HSE gives Ir incorporated on the Ta sublattice (next to 3 N and 3 O) in TaNO (C2/m) (1 out of 12) a substitution energy E_sub of 8.01 eV.

r²SCAN+SOC gives Tl incorporated on the Al sublattice in V7Al (R-3m) (1 out of 4) a substitution energy E_sub of 1.51 eV.

r²SCAN gives La incorporated on the Ba sublattice in BaSF (C2/m) (1 out of 8) a substitution energy E_sub of -0.35 eV.

r²SCAN predicts that Ta incorporated on the Np sublattice in NpSi3 (P4/mmm) (1 out of 8) has a substitution energy E_sub of 2.66 eV.

r²SCAN+SOC predicts that Sn substituting for Nb (site 1 of 4) in Nb6WIr (Amm2) (1 in 24) has a substitution energy E_sub of 0.54 eV.

DFT-LDA gives Ag substituting for Mg in MgCu2SiS4 (Pmn21) (1 in 4) (remark: doubtful: it includes the strain energy of another functional's geometry) a substitution energy E_sub of 2.53 eV.

SOGGA gives Re substituting for Pt in VPt3 (Pm-3m) (1 in 24) (remark: doubtful: it includes the strain energy of another functional's geometry) a substitution energy E_sub of 0.33 eV.

r²SCAN+D3(BJ)+SOC gives Bi incorporated on the Sb sublattice in A15 V3Sb (1 out of 8) a substitution energy E_sub of 1.65 eV.